Calculated properties

At the MS-B86bl level, Ti3B4 [Immm] shows a density of states within about 0.2 eV of the Fermi level of 0.319 states/eV per atom. At the DFT-PBEsol level, the (001) surface of Sr4Ag [I4/m] (8.1 Å film) shows a surface energy of 0.51 J/m². At the DFT (r2SCAN) level, ZnCdSSe [P3m1] shows a lattice constant a of 4.059 Å and a lattice constant c of 26.91 Å. At the DFT-PBEsol level, an In-on-Ag substitution (InAg) (next to 2 Ag and 11 Co) in Ag2NiCo5 [Cm] (substituted fraction x = 1/6) shows a lattice constant a of 9.103 Å, a lattice constant b of 2.595 Å, a lattice constant c of 8.773 Å, a mean distance from the doped site to its 13 nearest neighbours of 2.696 Å and a change in volume per atom of 0.721 %. At the hybrid DFT (HSE06) level, the neutral C self-interstitial (C_i) in ScLiC2O6 [R-3] (30-site supercell) shows a calculated widest gap near the Fermi level of 3.297 eV and a calculated gap between filled and empty levels of 3.297 eV. According to PBEsol+D3(BJ), AlCu2Ag (100) [Pmmn] (12.9 Å thick layer) has a work function of 4.85 eV. According to Stillinger-Weber (force field), Hg2Cd3SeTe4 [Imm2] has a bulk modulus of 44 GPa. According to DFT (r2SCAN), a neutral Te antisite on the Se site (TeSe) in PbK2SeTe [P2_1/m] (vs. pure elements, 40 atoms/cell) has a formation energy of 0.48 eV.